First-principles data

Q: What does r2SCAN give for a Bi dopant on a Mg site in Au₂MgF₈ in #14 (1-in-4 replacement)?
A: The total spin magnetic moment of the cell is 1 μB and the largest local magnetic moment (spin contribution) is 0.616 μB.

Q: What does PBEsol give for Ti3WNi2 in P4/mmm?
A: The softest optical mode frequency at q = 0 (negative if unstable) is 94.20 1/cm.

Q: What does HSE12s give for a (110)-oriented slab of Ag₂Ta₃ (roughly 7 Å in thickness, outermost Ag sites occupied by Cd)?
A: The computed band gap is 0.00 eV.

Task: estimate the PBEsol result for a (110)-oriented surface of RhTa₂Zr₂ in #139 (slab thickness = 4.7 Å).
Answer: surface energy σ 2.12 J m⁻²

Q: What does TM give for a (010)-oriented surface of Ir₂Si in #62 (slab thickness = 6.0 Å)?
A: The mean density of states in a window of roughly ±0.2 eV centred on EF is 0.829 states/eV per atom.

Q: What does HSE06 give for neutral interstitial H in YNa₂KI₆ in #146 (30-atom simulation cell)?
A: The computed maximum bandgap in the neighbourhood of the Fermi energy is 1.942 eV, the computed HOMO-LUMO energy gap ΔEHL is 1.942 eV, the total spin magnetic moment of the cell is 1 μB and the largest local magnetic moment (spin contribution) is 0.228 μB.

Q: What does r2SCAN give for a (110)-oriented surface of Ag₃Br₂Cl₂ in #2 (slab thickness = 9.2 Å)?
A: The mean density of states in a window of roughly ±0.2 eV centred on EF is 0.363 states/eV per atom.

Q: What does WC give for Au₂YMg₂ in #139 (remark: doubtful: it includes the strain energy of another functional's geometry)?
A: The formation energy is -0.61 eV atom⁻¹.

Q: What does r2SCAN give for the (010) surface of ScBi3S6 in P21/m (7.7 Å film) (remark: doubtful: it includes the strain energy of another functional's geometry)?
A: The surface energy σ is 0.31 J m⁻².

Q: What does LC-ωPBE give for a C dopant on a N site in SbN₂F₅ in #71 (1-in-8 replacement)?
A: The computed maximum bandgap in the neighbourhood of the Fermi energy is 9.908 eV, the computed HOMO-LUMO energy gap ΔEHL is 9.908 eV, the total spin magnetic moment of the cell is 1 μB and the largest local magnetic moment (spin contribution) is 0.315 μB.

Q: What does LDA give for SnPo in #216?
A: The cell volume per atom is 45.0 Å3/atom.

Task: estimate the MACE-MPA-0 (machine-learned potential) result for Co₄Nb₂TiGe₄ in #44.
Answer: B0 201 GPa